First-principles data

Q: What does r²SCAN give for Zr2C in P-3m1?
A: The total magnetic moment per atom is 0.00 μ_B/atom.

Q: What does r²SCAN give for Ba3Nb2Mo2O12 in C2/c?
A: The K_0 is 186 GPa.

Task: estimate the r2SCAN+rVV10 result for the yttrium nickel tin selenide Y₂NiSnSe₆ in No. 14.
Answer: total magnetic moment per atom 0.00 μ_B/atom

Q: What does r²SCAN give for the (001) surface plane of intermetallic TcAl₂ in No. 139?
A: The E_vac − E_F is 3.53 eV.

Task: estimate the r²SCAN result for TbY7H16 in Fm-3m.
Answer: ΔH_f -0.80 eV per atom

Task: estimate the r2SCAN+rVV10 result for the indium aluminum tin oxide InAlSnO₄ in No. 62.
Answer: ΔH_f -2.14 eV per atom

Q: What does RPBE against the same mixture relaxed again give for the niobium molybdenum nitride NbMo₂N₃ in No. 31 (compare: mixture)?
A: The RPBE formation energy with respect to the mixture of competing phases is 55 meV atom⁻¹.

Q: What does r²SCAN give for the sodium molybdenum rhenium oxide NaMoRe₂O₆ in No. 2?
A: The ΔH_f is -1.78 eV per atom.

Q: What does AFQMC on cohesion (with the RPA's size correction) give for BaPoO₃ in No. 74?
A: The cohesive energy from auxiliary-field quantum Monte Carlo is 4.47 eV per atom and the proportion of the cohesion energy arising from correlation effects is 57 %.

Q: What does r²SCAN give for Fe6Zn in Fmmm (remark: the magnetic order is undecided)?
A: The maximum on-site magnetic moment is 2.81 Bohr magnetons, the magnetisation μ_0M is 0.00 T, the abs(P(E_F)) is 0.00 % and the E(lowest non-FM order) − E(FM) is -1 meV per magnetic atom.

Q: What does r2SCAN+rVV10 give for Si₂Sb₃ in No. 12?
A: The total magnetic moment per atom is 0.00 μ_B/atom.

Task: estimate the r2SCAN+U result for the copper zinc nickel oxide Cu₂ZnNiO₅ in No. 8 (remark: the magnetic order is undecided).
Answer: total magnetic moment per atom 0.06 μ_B/atom

Q: What does r²SCAN give for Ga5Ge2 in Aea2?
A: The volume is 23.8 Å³/atom.

Q: What does r²SCAN give for CuV3O8 in P-1?
A: The total magnetic moment per atom is 0.00 μ_B/atom.

Q: What does r²SCAN give for BaV3Rh5 in Cmcm?
A: The volume is 17.9 Å³/atom.

Task: estimate the r²SCAN result for MgSc₃GeN₅ in No. 6.
Answer: theoretical density 4.23 g/cm3 and E_coh per atom 5.59 eV per atom

Task: estimate the r²SCAN result for the yttrium cobalt hafnium nitride YCoHfN₃ in No. 160.
Answer: total magnetic moment per atom 0.00 μ_B/atom

Task: estimate the r²SCAN result for the cobalt nickel germanide Co₂NiGe in No. 216.
Answer: volume 11.6 Å³/atom

Q: What does r²SCAN give for VCrGe2 in Pnma?
A: The ΔH_f is -0.13 eV per atom.

Q: What does r2SCAN+rVV10 give for the copper scandium oxide Cu₃ScO₃ in No. 52?
A: The ΔH_f is -1.67 eV per atom.

Task: estimate the r²SCAN result for IrSiO₄ in No. 4 (remark: the magnetic order is undecided).
Answer: maximum on-site magnetic moment 0.08 Bohr magnetons, magnetisation μ_0M 0.02 T and abs(P(E_F)) 3 %

Q: What does r2SCAN+rVV10 give for Ni₃GeS₅ in No. 164?
A: The volume is 16.3 Å³/atom.

Q: What does r²SCAN give for the (101̄2) surface plane of CaCO₃ in No. 194?
A: The surface energy per unit area is 0.58 J m-2.
In the lab, CaCO3 (R-3c) shows a surface energy of 0.23 J/m² (experimental).

Q: What does r²SCAN give for the (013) surface plane of titanium manganese silicide TiMnSi in No. 62?
A: The E_vac − E_F is 4.26 eV.

Task: estimate the r²SCAN result for intermetallic CaHf₅Pd in No. 63.
Answer: theoretical density 11.16 g/cm3, formation energy with respect to competing phases 51 meV atom⁻¹, E_coh per atom 5.61 eV per atom and DOS at the Fermi level 0.56 per eV per atom

Task: estimate the DD-RSH-CAM result for AlPO₄ in No. 80.
Answer: calculated bandgap energy 9.88 eV
Experiment gives AlPO4 (phase not stated) an optical gap of 8.1 eV.

Task: estimate the r²SCAN result for intermetallic Ta₂MoFe₆ in No. 187.
Answer: K_0 195 GPa

Q: What does HSE06 give for the strontium gallium tantalum oxide Sr₂GaTaO₆ in No. 87?
A: The calculated E_g (direct) is 5.69 eV.

Task: estimate the r²SCAN result for intermetallic NbV₄Ga₃ in No. 123.
Answer: shear modulus of elasticity 60 GPa and elastic modulus (E) 156 GPa

Task: estimate the r2SCAN+rVV10 result for Y₂Mg₃As₂P₂ in No. 6.
Answer: total magnetic moment per atom 0.00 μ_B/atom

Q: What does r2SCAN+U+rVV10 give for the copper chromium fluoride CuCrF₈ in No. 63 (remark: the magnetic order is undecided)?
A: The total magnetic moment per atom is 0.00 μ_B/atom.

Q: What does r²SCAN give for the palladium silicide Pd₃Si in No. 140?
A: The ΔH_f is -0.53 eV per atom.
Experiment gives Pd3Si (Pnma) a formation enthalpy of -253 kJ/mol (298 K).